ordered ThI0.5Cl3.5 [C2]
functional: r2SCAN+rVV10
formation energy from the elements: -2.39 eV per atom

Ca1 Ni2 P2 Si1 [I4/mmm]
functional: r2SCAN
V/N: 17.3 Å^3/atom

B7 Fe2 [C2/m], u: 7.8, double counting: fixed, kelvin: 600
functional: PBEsol+DMFT at 600 K with U = 7.8 eV and a fixed double counting, paramagnetic
charge gap of the paramagnetic DMFT solution: 0.0 eV
DMFT mass enhancement: 1.4
DMFT electronic specific heat coefficient per formula unit: 8.8 mJ/(mol K²)
max. long-lived local moment m_z (DMFT, PM phase): 0.4 μB
largest instantaneous local magnetic moment along one axis from DMFT: 1.73 μB

Ba1 O6 Pa2 [P6_3/mmc]
functional: r2SCANh
calculated smallest direct gap: 4.66 eV
density: 8.69 g/cm3
energy relative to competing phases: 19 meV per atom

ordered EuI1.5Br0.5 [P2_1/m]
functional: r2SCAN+rVV10
density: 6.14 g/cm3
energy relative to competing phases: 9 meV per atom
cohesive energy E_c: 3.75 eV per atom

Cl7 Cs1 W2 [P4_2/mmc]
functional: r2SCAN+U
V/N: 26.6 Å^3/atom

Cl2 Pd1 [R-3m]
functional: r2SCAN+rVV10
magnetic moment per atom: 0.00 μB/atom

O1 Si3 U5 [P6_3/mcm]
functional: r2SCAN
maximum atomic magnetic moment μ_max: 2.06 μB
volume magnetization μ_0M: 0.15 T
absolute value of the spin polarization at E_F: 22 %